Computed values

Compound & Symmetry & Case & Functional & Result \\
\hline
Fe2S3N & C2/m & C2/m order with 50% unlike pairs & PET-OMat-S (machine-learned potential) & shear modulus (VRH average) 130.7 GPa; Young's modulus E in the Hill approximation 315.6 GPa; max. Γ phonon freq. (computed cell) 561.9 cm-1; relative energy vs. Pm ordering -19.65 meV per atom; ν$_{VRH}$ 0.207; longitudinal sound velocity v$_{l}$ (polycrystalline) 8.322 km/s \\
Fe7 Mn3 Ni2 Pd2 & P4mm & - & SevenNet-l3i5 (machine-learned potential) & shear modulus (VRH average) 64.18 GPa; Young's modulus E in the Hill approximation 172.1 GPa; stiffness matrix element C11 262.4 GPa; stiffness matrix element C12 81.23 GPa; stiffness matrix element C13 188.4 GPa; stiffness matrix element C33 287.3 GPa \\
Rh1 Ru1 Zr4 & P4/mmm & - & PET-OMat-S (machine-learned potential) & shear modulus (VRH average) 53.46 GPa; Young's modulus E in the Hill approximation 141.3 GPa; stiffness matrix element C11 223.2 GPa; stiffness matrix element C12 98.09 GPa; stiffness matrix element C13 91.07 GPa; stiffness matrix element C33 187.0 GPa \\
Hg6 S5 Te1 & R3 & - & PET-OMat-S (machine-learned potential) & shear modulus (VRH average) 13.60 GPa; Young's modulus E in the Hill approximation 37.02 GPa; stiffness matrix element C11 63.69 GPa; stiffness matrix element C12 39.21 GPa; stiffness matrix element C13 30.35 GPa; stiffness matrix element C33 72.66 GPa \\